| formula | space group | method | remark | theoretical energy band gap [eV] |
|---|---|---|---|---|
| HfTaF₆ | Fm3̄m | SCAN | doubtful: a missing or small moment may come from starting with too little spin, or none | 0.00 |